Crystal	Symmetry	Theory	Result
Ta2Te	No. 129	r²SCAN+rVV10	root-mean-square displacement of Ta along one axis at 298 K 0.076 Å; root-mean-square displacement of Te along one axis at 298 K 0.088 Å
Ba2ZnS3	No. 62	r²SCAN+rVV10	root-mean-square displacement of Ba along one axis at 298 K 0.098 Å; root-mean-square displacement of Zn along one axis at 298 K 0.102 Å; root-mean-square displacement of S along one axis at 298 K 0.098 Å
Ba2YWO6	No. 84	r²SCAN+U	root-mean-square displacement of Ba along one axis at 298 K 0.089 Å; root-mean-square displacement of Y along one axis at 298 K 0.060 Å; root-mean-square displacement of W along one axis at 298 K 0.053 Å; root-mean-square displacement of O along one axis at 298 K 0.103 Å
CuScS2	P3m1	r²SCAN	root-mean-square displacement of Cu along one axis at 298 K 0.111 Å; root-mean-square displacement of Sc along one axis at 298 K 0.088 Å; root-mean-square displacement of S along one axis at 298 K 0.083 Å
Ba5Bi2O2	P4/mmm	r²SCAN+rVV10	root-mean-square displacement of Ba along one axis at 298 K 0.133 Å; root-mean-square displacement of Bi along one axis at 298 K 0.119 Å; root-mean-square displacement of O along one axis at 298 K 0.119 Å
Pd8In2Se	P4/mmm	r²SCAN	root-mean-square displacement of Pd along one axis at 298 K 0.084 Å; root-mean-square displacement of In along one axis at 298 K 0.081 Å; root-mean-square displacement of Se along one axis at 298 K 0.080 Å
SrCuCrS3	P21/m	r²SCAN	root-mean-square displacement of Sr along one axis at 298 K 0.098 Å; root-mean-square displacement of Cu along one axis at 298 K 0.111 Å; root-mean-square displacement of Cr along one axis at 298 K 0.077 Å; root-mean-square displacement of S along one axis at 298 K 0.085 Å
Ca5GeBr12	No. 12	r²SCAN+rVV10	root-mean-square displacement of Ca along one axis at 298 K 0.152 Å; root-mean-square displacement of Ge along one axis at 298 K 0.147 Å; root-mean-square displacement of Br along one axis at 298 K 0.153 Å
Ba2YScS5	No. 36	r²SCAN+rVV10	root-mean-square displacement of Ba along one axis at 298 K 0.098 Å; root-mean-square displacement of Y along one axis at 298 K 0.087 Å; root-mean-square displacement of Sc along one axis at 298 K 0.098 Å; root-mean-square displacement of S along one axis at 298 K 0.097 Å
ordered Rb0.5Li0.5F	No. 15	r²SCAN	root-mean-square displacement of Rb along one axis at 298 K 0.136 Å; root-mean-square displacement of Li along one axis at 298 K 0.125 Å; root-mean-square displacement of F along one axis at 298 K 0.146 Å
ordered InSb0.75As0.25	No. 215	r²SCAN+rVV10	root-mean-square displacement of In along one axis at 298 K 0.123 Å; root-mean-square displacement of Sb along one axis at 298 K 0.113 Å; root-mean-square displacement of As along one axis at 298 K 0.111 Å
BaAg2Sn2	No. 139	r²SCAN	root-mean-square displacement of Ba along one axis at 298 K 0.114 Å; root-mean-square displacement of Ag along one axis at 298 K 0.161 Å; root-mean-square displacement of Sn along one axis at 298 K 0.140 Å
CuNiAuO4	No. 74	r²SCAN+U	root-mean-square displacement of Cu along one axis at 298 K 0.090 Å; root-mean-square displacement of Ni along one axis at 298 K 0.072 Å; root-mean-square displacement of Au along one axis at 298 K 0.061 Å; root-mean-square displacement of O along one axis at 298 K 0.083 Å
Ba6PtRu2O12Cl2	P-3m1	r²SCAN	root-mean-square displacement of Ba along one axis at 298 K 0.100 Å; root-mean-square displacement of Pt along one axis at 298 K 0.073 Å; root-mean-square displacement of Ru along one axis at 298 K 0.080 Å; root-mean-square displacement of O along one axis at 298 K 0.110 Å; root-mean-square displacement of Cl along one axis at 298 K 0.168 Å
MnAl2TeO8	Cmmm	r²SCAN+U	root-mean-square displacement of Mn along one axis at 298 K 0.049 Å; root-mean-square displacement of Al along one axis at 298 K 0.058 Å; root-mean-square displacement of Te along one axis at 298 K 0.044 Å; root-mean-square displacement of O along one axis at 298 K 0.064 Å
NaPdPS4	I4/mcm	r²SCAN	root-mean-square displacement of Na along one axis at 298 K 0.209 Å; root-mean-square displacement of Pd along one axis at 298 K 0.124 Å; root-mean-square displacement of P along one axis at 298 K 0.124 Å; root-mean-square displacement of S along one axis at 298 K 0.140 Å
Lu2O2(O2)	No. 12	r²SCAN	root-mean-square displacement of Lu along one axis at 298 K 0.059 Å; root-mean-square displacement of O along one axis at 298 K 0.072 Å
Ba2HfMoO6	No. 139	r²SCAN+U	root-mean-square displacement of Ba along one axis at 298 K 0.077 Å; root-mean-square displacement of Hf along one axis at 298 K 0.053 Å; root-mean-square displacement of Mo along one axis at 298 K 0.050 Å; root-mean-square displacement of O along one axis at 298 K 0.085 Å
LaAl4	No. 139	r²SCAN	root-mean-square displacement of La along one axis at 298 K 0.094 Å; root-mean-square displacement of Al along one axis at 298 K 0.103 Å
HoTaO4	P2/c	r²SCAN	root-mean-square displacement of Ho along one axis at 298 K 0.061 Å; root-mean-square displacement of Ta along one axis at 298 K 0.055 Å; root-mean-square displacement of O along one axis at 298 K 0.075 Å
breyite (calcium metasilicate)	No. 2	r²SCAN	root-mean-square displacement of Ca along one axis at 298 K 0.088 Å; root-mean-square displacement of Si along one axis at 298 K 0.073 Å; root-mean-square displacement of O along one axis at 298 K 0.090 Å
Sr2P2Se6	P21/c	r²SCAN+rVV10	root-mean-square displacement of Sr along one axis at 298 K 0.124 Å; root-mean-square displacement of P along one axis at 298 K 0.102 Å; root-mean-square displacement of Se along one axis at 298 K 0.119 Å
FePO4	Cmcm	r²SCAN+U	root-mean-square displacement of Fe along one axis at 298 K 0.072 Å; root-mean-square displacement of P along one axis at 298 K 0.060 Å; root-mean-square displacement of O along one axis at 298 K 0.077 Å
W2O3(PO4)2	No. 62	r²SCAN	root-mean-square displacement of W along one axis at 298 K 0.068 Å; root-mean-square displacement of P along one axis at 298 K 0.072 Å; root-mean-square displacement of O along one axis at 298 K 0.101 Å
gillardite (Cu3Ni(OH)6Cl2)	-	r²SCAN+U	root-mean-square displacement of Cu along one axis at 298 K 0.094 Å; root-mean-square displacement of Ni along one axis at 298 K 0.086 Å; root-mean-square displacement of O along one axis at 298 K 0.095 Å; root-mean-square displacement of H along one axis at 298 K 0.155 Å; root-mean-square displacement of Cl along one axis at 298 K 0.116 Å
Ba2H3I	P-3m1	r²SCAN	root-mean-square displacement of Ba along one axis at 298 K 0.113 Å; root-mean-square displacement of H along one axis at 298 K 0.188 Å; root-mean-square displacement of I along one axis at 298 K 0.132 Å
ScHf5N6	No. 12	r²SCAN	root-mean-square displacement of Sc along one axis at 298 K 0.057 Å; root-mean-square displacement of Hf along one axis at 298 K 0.052 Å; root-mean-square displacement of N along one axis at 298 K 0.060 Å
Na8Cu5O10	Cm	r²SCAN	root-mean-square displacement of Na along one axis at 298 K 0.133 Å; root-mean-square displacement of Cu along one axis at 298 K 0.091 Å; root-mean-square displacement of O along one axis at 298 K 0.109 Å
silver ditungstate	No. 2	r²SCAN	root-mean-square displacement of Ag along one axis at 298 K 0.131 Å; root-mean-square displacement of W along one axis at 298 K 0.085 Å; root-mean-square displacement of O along one axis at 298 K 0.113 Å
LiSr3NbO6	No. 167	r²SCAN	root-mean-square displacement of Li along one axis at 298 K 0.234 Å; root-mean-square displacement of Sr along one axis at 298 K 0.082 Å; root-mean-square displacement of Nb along one axis at 298 K 0.070 Å; root-mean-square displacement of O along one axis at 298 K 0.106 Å
Ge3O4	No. 55	r²SCAN	root-mean-square displacement of Ge along one axis at 298 K 0.081 Å; root-mean-square displacement of O along one axis at 298 K 0.086 Å
Ca2OsO6	No. 136	r²SCAN	root-mean-square displacement of Ca along one axis at 298 K 0.095 Å; root-mean-square displacement of Os along one axis at 298 K 0.068 Å; root-mean-square displacement of O along one axis at 298 K 0.106 Å